DFT results

[Hg(HSO₄)(H₂O)₅]+ (solvent: water), octahedral, singlet, ligand bound by 1 sulfuryl O, protonated at sulfuryl O; ligand, in any protonation state: sulfate by B3LYP-D4/C-PCM with no outer waters -> harmonic wavenumber of the highest-frequency mode 3816 cm-1
[Fe(C₆H₅O₂)(H₂O)₄]+ (solvent: water), octahedral, quintet, ligand bound by 1 phenolic O and 1 phenolic OH, protonated at coordinated phenolic O; ligand, in any protonation state: catecholate by B3LYP-D4/C-PCM with no outer waters -> harmonic wavenumber of the highest-frequency mode 3835 cm-1
[Ti(C₂O₄)₂(OH)(H₂O)]⁻ dissolved in water, distorted octahedral, singlet, ligand bound by 4 carboxyl O; ligand, in any protonation state: oxalate by B3LYP-D4/C-PCM with no outer waters -> harmonic wavenumber of the highest-frequency mode 3811 cm-1
[PbBr(H₂O)₄]+ (solvent: water), roughly square pyramidal, singlet by B3LYP-D4/C-PCM with no outer waters -> harmonic wavenumber of the highest-frequency mode 3834 cm-1
[Ge(C₆H₅O)(OH)₅]²⁻ in aqueous solution, octahedral, singlet, ligand bound by 1 phenolic O; ligand, in any protonation state: phenolate by B3LYP-D4/C-PCM with no outer waters -> harmonic wavenumber of the highest-frequency mode 3822 cm-1
[Fe(C₂H₅O₇P₂)(H₂O)₄]⁻ dissolved in water, octahedral, quintet, ligand bound by 2 phosphoryl O, protonated at alcohol O and phosphoryl O; ligand, in any protonation state: 1-hydroxyethane-1,1-diphosphonate by B3LYP-D4/C-PCM with no outer waters -> harmonic wavenumber of the highest-frequency mode 3832 cm-1
[Ag(SO₄)(OH)]²⁻ in aqueous solution, linear, singlet, ligand bound by 1 sulfuryl O; ligand, in any protonation state: sulfate by B3LYP-D4/C-PCM with no outer waters -> harmonic wavenumber of the highest-frequency mode 3798 cm-1
[Y(C₂H₄NO₂)(OH)(H₂O)₅]+ (solvent: water), dodecahedral, singlet, ligand bound by 1 amine N and 1 carboxyl O; ligand, in any protonation state: glycinate by B3LYP-D4/C-PCM with no outer waters -> harmonic wavenumber of the highest-frequency mode 3847 cm-1
In(C₃H₂O₄)₃³⁻ (aq), octahedral, singlet, ligand bound by 6 carboxyl O; ligand, in any protonation state: malonate by B3LYP-D4/C-PCM with no outer waters -> harmonic wavenumber of the highest-frequency mode 3165 cm-1
aqueous [MoO(C4H4O6)(OH)(H2O)2], distorted octahedral, doublet, ligand bound by 1 alcohol O and 1 carboxyl O, protonated at alcohol O and carboxyl O; ligand, in any protonation state: L-tartrate by B3LYP-D4/C-PCM with no outer waters -> harmonic wavenumber of the highest-frequency mode 3797 cm-1
[FeBr(H₂O)₅]+ (solvent: water), octahedral, quintet by B3LYP-D4/C-PCM with no outer waters -> harmonic wavenumber of the highest-frequency mode 3832 cm-1
aqueous [Hf(C2H2O3)(H2O)6]²⁺, dodecahedral, singlet, ligand bound by 1 alcohol O and 1 carboxyl O; ligand, in any protonation state: glycolate by B3LYP-D4/C-PCM with no outer waters -> harmonic wavenumber of the highest-frequency mode 3820 cm-1
[GeCl₂(OH)]⁻ dissolved in water, trigonal pyramidal, singlet by B3LYP-D4/C-PCM with no outer waters -> harmonic wavenumber of the highest-frequency mode 3766 cm-1
[YBr(H₂O)₇]2+ in water, square antiprismatic, singlet by B3LYP-D4/C-PCM with no outer waters -> harmonic wavenumber of the highest-frequency mode 3831 cm-1
[Ba(C₆H₄O₂)(H₂O)₆] dissolved in water, distorted dodecahedral, singlet, ligand bound by 2 phenolic O; ligand, in any protonation state: catecholate by B3LYP-D4/C-PCM with no outer waters -> harmonic wavenumber of the highest-frequency mode 3846 cm-1
aqueous [WO(C7H4O3)(OH)2(H2O)], distorted octahedral, singlet, ligand bound by 1 carboxyl O and 1 phenolic O; ligand, in any protonation state: salicylate by B3LYP-D4/C-PCM with no outer waters -> harmonic wavenumber of the highest-frequency mode 3816 cm-1